With DD-r2SCAN, we obtain for S incorporated on the O sublattice paired with H in an interstitial position in α-quartz silica [P3$_2$21, no. 154] (total magnetization (μB): 1 for q = 0, 0 for q = -1, metastable minimum for q = 0) (remark: one charge is never the lowest (negative U); one vibration describes it poorly; such values missed their lab check) a Huang–Rhys factor in charge state 0, starting from the geometry of charge state -1 of 55, a ħω_eff, charge state q = 0, along the 0/-1 configuration coordinate of 22 meV, a Huang–Rhys factor in charge state -1, starting from the geometry of charge state 0 of 51, a ħω_eff, charge state q = -1, along the 0/-1 configuration coordinate of 20 meV, a full width at half maximum of the emission band at 0 K for electron capture at charge 0 of 0.53 eV and a PL FWHM (0 K, hole capture, initial charge -1) of 0.55 eV.

Calculations on an In atom (neighbours O at 2.15, 2.15, 2.18, 2.20, 2.26 and 2.41 Å; nearest metal Ga at 2.98 Å; 4.31 Å from the defect) at an O vacancy holding one H (charge 0; as H on metal; the missing O was bonded to 4 Ga; nearest metals Ga at 1.9 Å, Ga at 2.1 Å, Ga at 2.5 Å, Ga at 2.5 Å and Ga at 2.6 Å) in amorphous In-Ga oxide (In:Ga = 1:5) with LAK on r2SCAN geometries (remark: a learned potential made the glass; it may ionize in a larger cell; this form is never the stable one in HSE06) yield a s-projected atomic spin population (PAW sphere) of 0.005 electrons, an atomic p spin population (PAW sphere) of 0.001 electrons and an on-site d spin population (PAW sphere) of 0.001 electrons.

With PBEsol on HSE06 geometries, we obtain for As on the Ga site paired with Ga on the As site in zinc-blende gallium arsenide [F$\bar{4}$3m, no. 216] (charge -1, spin 1/2, about C3v symmetry, nucleus: As with 3 Ga at 2.46 Å and 1 As at 2.52 Å, with the most spin, mean of 3 alike) (remark: this charge is never the stable one; the isotropic part lacks core polarization; in a test radical the isotropic part was over 25% off the all-electron value) a ⁷⁵As isotropic hyperfine coupling constant a$_{iso}$ of 212 MHz and a b(⁷⁵As) (anisotropic hf term, A∥ = a + 2b) of 34.6 MHz.

Calculations on the aqueous cleavage of the Ge-O bond of Ge(OH)-OGeOH (a cluster model of GeO) by HF2⁻ (3 further explicit waters, etchant at 1 mol/L, associative path) with ωB97M-V/C-PCM//B3LYP-D4 (remark: this method missed its lab check) yield an activation free energy at 25 °C (largest rise from the reactants or any earlier minimum, on or off the pathway) of 60.2 kJ/mol and a per-bond log10 TST rate (rate in s⁻¹) for 1 M etchant at T = 25 °C of 2.2.

Calculations on SiMe2(NMe2)2 adsorbed on θ-TaN(0001), with a full layer of NH in the places of the next N (molecularly adsorbed at 1.12 per nm²) with r2SCAN+rVV10 (remark: an idealized termination) yield a total Bader charge summed over the adsorbate atoms, net of nuclear charge of -0.01 e and an adsorbate-induced work-function shift, Δφ of -0.13 eV.

With PBEsol on HSE06 geometries, we obtain for C incorporated on the B sublattice paired with a B vacancy in h-boron nitride [P6$_3$/mmc, no. 194] (at the measured lattice, charge 0, spin 1, about Cs symmetry, nucleus: C with 3 N at 1.30 to 1.40 Å, part of the defect, 3.97 Å from the atom with the most spin) (remark: not fully relaxed) an A$_{iso}$(¹³C) of 0.94 MHz, a ¹³C anisotropic hyperfine parameter b (A∥ = a + 2b) of 1.60 MHz and a spin density integrated over the atom's Voronoi cell of 0.000 electrons.

With DFT-LDA, we obtain for Hf$_{0.5}$Zr$_{0.5}$O$_2$:(Mg,W) in the polar Pca2₁ phase, on 6.25% and 6.25% of cation sites respectively (fully relaxed Hf$_{14}$Zr$_{14}$Mg$_2$W$_2$O$_{64}$ supercell, one special quasi-random structure) (remark: not checked against measurements) a lattice constant a of 5.186 Å, a cell length b of 4.974 Å and a c lattice parameter of 5.001 Å.

Calculations on a Ga atom (bonded to 5 O at 1.88 to 2.11 Å) in a-In–Ga–Zn–O with cation ratio In:Ga:Zn = 1:4:1 (pristine, quenched model 7) with r2SCAN meta-GGA (remark: such values missed their lab check; a learned potential made the glass) yield a ⁷¹Ga quadrupole coupling constant (C_Q) of -7.7 MHz and a quadrupole asymmetry parameter η of 0.58.

Calculations on the etch step HF(g) → F (on 3 Zn) + H (on 1 O), with the surface's O-Zn parted (HF splitting its H-F bond, starting over Zn and O) on wurtzite ZnO(10$\bar{1}$0) fluorinated to 11.9 F nm⁻² (1.34 nm² supercell) with HSE06-D3(BJ)//r2SCAN+rVV10 (remark: not checked against measurements; the surface is metastable, as it has a lower form) yield a reactant adsorption energy (negative if bound) of -0.43 eV and an E$_{rxn}$ (product minus isolated reactants) of -0.84 eV.

With r2SCAN meta-GGA, we obtain for an In atom (bonded to 6 O at 2.07 to 2.61 Å) in a-In–Ga–Zn–O with cation ratio In:Ga:Zn = 4:1:1 (pristine, quenched model 6) (remark: such values missed their lab check, which had only other elements; a learned potential made the glass) a quadrupole coupling constant C_Q of ¹¹⁵In of -357 MHz and a quadrupole asymmetry parameter η of 0.29.

Calculations on Ga on Ge's site next to Si on Ge's site in diamond-cubic Ge [Fd-3m] (at the measured lattice, charge -1) with r2SCAN meta-GGA (remark: such values missed their lab check; one k-point can split like atoms by about 0.3 eV) yield an initial-state Ge 2p core-level shift (CLS) in binding energy vs. pristine bulk, mean over 3 atoms 3.0 Å from the defect centre of -0.27 eV, an initial-state Ge 2p core-level shift (CLS) in binding energy vs. pristine bulk, mean over 3 atoms 3.1 Å from the defect centre of -0.55 eV, an initial-state Ge 2p core-level shift (CLS) in binding energy vs. pristine bulk, mean over 4 atoms 4.1 Å from the defect centre of -0.17 eV, a Ge 2p BE(defective) − BE(pristine), initial state only, 3-atom mean for the lower-valued of 2 kinds of site at 4.2 Å from the defect centre of -0.25 eV and a germanium 2p initial-state chemical shift in binding energy, referenced to the perfect lattice and averaged over the 2 atoms in the higher-valued of 2 distinct sets lying 4.2 Å from the centre of the defect of -0.17 eV.

With binary-encounter-Bethe (BEB) theory on G0W0 levels//ωB97X-D3(BJ), we obtain for gaseous SiMe2Cl (name: chlorodimethylsilicon) (remark: this method missed its lab check) a maximum of the total ionization cross section σ$_{ion}$(E) for electron collisions of 13.4 Å².

Calculations on the aqueous cleavage of the Si-N bond of Si(OSi(OH)3)(OH)2-NHSiH3 (a cluster model of nitride with silica on it) by water (helped by NH3) (3 additional explicit water molecules, 1 M etchant, associative mechanism) with PBE0-D3(BJ)/SMD//B3LYP-D4 (remark: this method missed its lab check; the change with temperature is unreliable; ωB97M-V's Si-N barriers are far below those from measured etch rates) yield a per-bond log10 TST rate (rate in s⁻¹) for 1 M etchant at T = 80 °C of 3.5.

Calculations on N incorporated on the Se sublattice in zinc-blende ZnSe (defects of charge -1 at 1 × 10²⁰ cm⁻³, no scattering by free electrons or holes) with HSE06 (partly with r2SCAN force constants) + T-matrix and Boltzmann transport (remark: the same calculation in r2SCAN missed its lab check on dopants that give free carriers; the defect's scattering is probably a little low) yield a lattice contribution to the thermal conductivity at 200 K of 20.9 W/mK, a lattice contribution to the thermal conductivity at 400 K of 10.6 W/mK and a lattice contribution to the thermal conductivity at 600 K of 6.78 W/mK.

Calculations on the gas-phase dissociative ionization e⁻ + NbCl4(OtBu) → NbCl3(OtBu)⁺ + Cl + 2 e⁻ with B2GP-PLYP-D3(BJ)//ωB97X-D3(BJ) (remark: not checked against measurements) yield a thermodynamic energy threshold E$_{thr}$ at 0 K of 9.89 eV.

With HSE06 (relaxed in HSE06), we obtain for F on O's site in amorphous In-Ga-Zn oxide (In:Ga:Zn = 1:3:2) (at an O site originally bonded to Ga at 1.84 Å, Ga at 1.85 Å, Zn at 1.99 Å, Fermi level at the conduction band minimum, against ½F2 and ½O2) (remark: a learned potential made the glass; not checked against measurements; one site in one model; it settled at another place or with other bonds) an energy required to form the defect in charge state +1 of -0.35 eV.

Calculations on bulk AlSb (F-43m) in which Se substitutes for 6.25% of the Sb (N_Se = 1.1×10²¹ cm⁻³) (periodic dopant array, charge state q = 0, cell fixed to the undoped r2SCAN+rVV10 lattice, no SOC) with TASK on r2SCAN geometries (remark: not checked against measurements) yield a dopant-induced shift of the lowest CBM sublevel of -0.186 eV, a spectral weight carried by the lowest level arising from the conduction-band-edge splitting of 63 %, a conduction band edge shift ΔE$_c$ on doping (second-lowest split level) of 0.066 eV and a spectral weight carried by the second-lowest level arising from the conduction-band-edge splitting of 31 %.

Calculations on an oxygen–silicon divacancy in ZrSiO$_4$ (zirconium silicate) [I4$_1$/amd, no. 141] (charge -1, spin 1/2, about C1 symmetry, nucleus: Zr with 8 O at 2.00 to 2.40 Å, 2.15 Å from the atom with the most spin) with DD-PBE0 on HSE06 geometries (remark: this charge is never the stable one) yield an e²qQ/h (⁹¹Zr) of 15.1 MHz and a spin density integrated over the atom's Voronoi cell of -0.006 electrons.

With DD-PBE0 on HSE06 geometries, we obtain for Pt incorporated on the Hf sublattice in HfZrO$_4$ (HZO) [Pc, no. 7] (polar orthorhombic phase, Hf and Zr in alternate (001) planes, charge -1, spin 1/2, about C1 symmetry, nucleus: O with 1 Pt at 2.07 Å, 2 Zr at 2.18 to 2.27 Å and 1 Hf at 2.26 Å, 2.07 Å from the atom with the most spin) a ¹⁷O A$_{iso}$ of -8.01 MHz, an anisotropic ¹⁷O hyperfine coupling constant b (A∥ = a + 2b) of -2.37 MHz, an eQV_zz/h at the ¹⁷O nucleus of -4.47 MHz and a spin density integrated over the atom's Voronoi cell of 0.011 electrons.

With G0W0@ωB97X-D3(BJ)//ωB97X-D3(BJ), we obtain for gaseous ZrCl3(NC4H8) (name: trichloro(pyrrolidino)zirconium) (remark: not checked against measurements) a binding energy of occupied level 7 counted down from the HOMO, degenerate levels counted once of 12.3 eV, a binding energy of occupied level 8 counted down from the HOMO, degenerate levels counted once of 12.4 eV, a binding energy of occupied level 9 counted down from the HOMO, degenerate levels counted once of 12.7 eV, a binding energy of occupied level 10 counted down from the HOMO, degenerate levels counted once of 12.9 eV, a binding energy of occupied level 11 counted down from the HOMO, degenerate levels counted once of 13.2 eV and a binding energy of occupied level 12 counted down from the HOMO, degenerate levels counted once of 14.0 eV.

With rev-vdW-DF2, we obtain for an ordered monolayer of the phosphonic acid C10H6F17O3P (R-PO(OH)2 → RPO3* + H2, R = 1H,1H,2H,2H-perfluorodecyl) on clean platinum (111) surface (3.75 molecules/nm², 1 per cell) (remark: this kind of calculation missed its lab check; such tilts were far too large) a chain tilt angle from the surface normal of 31 °.

Calculations on an O atom (bonded to 2 Ga and 1 Zn at 1.83 to 1.93 Å) (the higher in coupling of 2 such) in amorphous Ga-Zn oxide (Ga:Zn = 2:1) (defect-free, quenched sample 8) with HSE06 on r2SCAN geometries (remark: such values missed their lab check; a learned potential made the glass) yield a ¹⁷O QCC (C_Q) of 5.46 MHz.

Calculations on the reaction IrO(EtCp)* → IrO* + (EtCp)* on Ir(111) with harmonic transition-state theory on rev-vdW-DF2 (remark: this method missed its lab check on barriers; an adsorbate's ring lies on the surface, and has nearly left its metal; a much lower path may exist; DFT didn't follow the whole path) yield a log10 of the rate constant of the forward reaction in s⁻¹ at 200 °C of 1.2, a log10 of the rate constant of the forward reaction in s⁻¹ at 300 °C of 3.1 and a log10 of the rate constant of the forward reaction in s⁻¹ at 400 °C of 4.5.

With HSE06 on r2SCAN geometries, we obtain for (100) cleavage of SnO$_2$ (tin dioxide) [P4$_2$/mnm, no. 136] (rutile structure, cleaved between atomic layers 0.53 Å apart, both surfaces O-terminated) (remark: not checked against measurements) a relaxed cleavage energy (sum over both faces, 1×1 cell) of 2.63 J/m2.

Calculations on Fe incorporated on the Ga sublattice paired with Li incorporated on the Ga sublattice in monoclinic gallium oxide (charge -1, spin 2, on the Ga site with 4 O at a mean 1.84 Å and the Ga site with 6 O at a mean 2.00 Å, about C1 symmetry, nucleus: Fe with 6 O at 1.70 to 2.12 Å, part of the defect and with the most spin) with DD-PBE0 on HSE06 geometries (remark: transition-metal guests' couplings missed their lab check; the orbital term is left out, and may be large) yield an isotropic ⁵⁷Fe hyperfine coupling constant A$_{iso}$ of -20.1 MHz and an anisotropic ⁵⁷Fe hyperfine coupling constant b (A∥ = a + 2b) of -4.21 MHz.

Calculations on an O atom (bonded to 2 In and 1 Zn; 3.21 Å from the defect) at an O vacancy with one H 2.2 Å away (charge -1; as H on metal; the missing O was bonded to 3 In and 1 Ga; the metals nearest to the vacant site are Ga at 1.6 Å, In at 2.2 Å, In at 2.5 Å, In at 2.5 Å and Ga at 3.4 Å) in amorphous In-Ga-Zn oxide (In:Ga:Zn = 2:1:2) with r2SCAN meta-GGA (remark: not checked against measurements; a learned potential made the glass; it may ionize in a larger cell; metals trap two of the electrons, and in HSE06 such forms are almost never as stable as charge +1; without the cell's charged background, about 0.2 eV higher per unit of positive charge; with the core hole its sign may differ) yield an initial-state ΔBE(O 1s) vs. the O mean in the defect-free film of -0.25 eV and an O 1s BE shift (initial state only, same atom, defective minus pristine) of 0.13 eV.

With r2SCAN meta-GGA, we obtain for In on La's site in hexagonal La2O3 [P-3m1] (remark: this charge state isn't settled) a QTAIM charge of the In atom with the defect in the +3 charge state of 1.89 e.

Calculations on Zn incorporated on the Ti sublattice in tetragonal perovskite barium titanate with r2SCAN with HSE06 band edges (remark: the perfect host is probably unstable at 0 K; the host's gap is unsure; the carriers probably lie mostly on the host's atoms) yield a charge-state transition level (2−/0) referenced to the VBM of 0.43 eV and a charge-state transition level (2−/0) under the CBM of 2.88 eV.

With LAK on r2SCAN geometries, we obtain for GaAlAs$_2$ in the P-4m2 structure with 6.25% C occupancy of the As sublattice (1.4×10²¹ cm⁻³) (ordered alloy, periodic dopants in charge state q = 0, undoped lattice parameters from r2SCAN, w/o SOC) (remark: not checked against measurements) a Fermi level depth below the valence band maximum (undoped host, rigid-band approximation, same hole concentration) of 0.285 eV and a DOS(E$_F$) of the pristine host under equivalent rigid-band hole doping of 7.7e+21 per eV per cm³.

With harmonic transition-state theory on optB88-vdW//rev-vdW-DF2, we obtain for the elementary step SiH$_2$I$_2$* → SiHI$_2$* + H* over Co/Si-terminated CoSi(100) with 20.5 Co adatoms per nm² (1.17 nm² surface supercell) (remark: the same calculation in rev-vdW-DF2 missed its lab check on clean surfaces' barriers; the saddle is mainly another motion than the bond's breaking; further bonds break past the saddle) a log₁₀ of the surface reaction probability per collision from the gas phase at 300 °C of 0.0.

With r2SCAN+rVV10//rev-vdW-DF2, we obtain for breakdown of CHCHCCHC already adsorbed on Al-terminated NiAl(100) into CHCHCCH* and adsorbed C (remark: the same calculation in rev-vdW-DF2 missed its lab check) an energy barrier for the surface reaction from the adsorbed initial state of 1.23 eV.

Calculations on W incorporated on the Ti sublattice in rutile (titanium dioxide) (total magnetization (μB): 1 for q = +1, 2 for q = 0) with DD-r2SCAN (remark: depends on the cell's size; the host also self-traps holes; from an extrapolated curve; such barriers missed their lab check, and real ones can be far lower) yield a classical barrier to hole trapping by the defect in charge state 0, from configuration-coordinate curves of 1.51 eV and a hole capture barrier from Marcus theory (initial charge state 0) of 1.70 eV.